{"compound": "LiAl(CN2)2", "space_group": "P2/m", "method": "r2SCAN+rVV10", "formation enthalpy [eV per atom]": -0.6}
{"compound": "TlC₄N₃", "space_group": "R3̄c", "method": "r2SCAN", "formation enthalpy [eV per atom]": 0.4}
{"compound": "PrPd2Hg4Tl3", "space_group": "Amm2", "method": "PBEsol", "formation enthalpy [eV per atom]": -0.2}
{"compound": "LiCa₂NiN₂", "space_group": "Pmmm", "method": "r2SCAN+rVV10", "formation enthalpy [eV per atom]": -0.8}
{"compound": "LiGdIrH₆", "space_group": "F4̄3m", "method": "r2SCAN", "formation enthalpy [eV per atom]": -0.5}
{"compound": "Sr₂IrNbO₆", "space_group": "I4/m", "method": "r2SCAN+rVV10", "formation enthalpy [eV per atom]": -2.7}
{"compound": "MgAu₂O₄", "space_group": "P2/m", "method": "r2SCAN", "formation enthalpy [eV per atom]": -0.8}
{"compound": "V₄CuAsN₂", "space_group": "P6̄m2", "method": "PBE", "formation enthalpy [eV per atom]": -0.6}
{"compound": "Sb₂OSeS", "space_group": "C2/m", "method": "r2SCAN+D4", "formation enthalpy [eV per atom]": -0.7}
{"compound": "SrPdPtH3", "space_group": "I4mm", "method": "r2SCAN", "formation enthalpy [eV per atom]": -0.4}
{"compound": "AlPS₄", "space_group": "P4̄2c", "method": "r2SCAN+rVV10", "formation enthalpy [eV per atom]": -0.7}
{"compound": "BaPbSn", "space_group": "P-3m1", "method": "r2SCAN+rVV10", "formation enthalpy [eV per atom]": -0.7}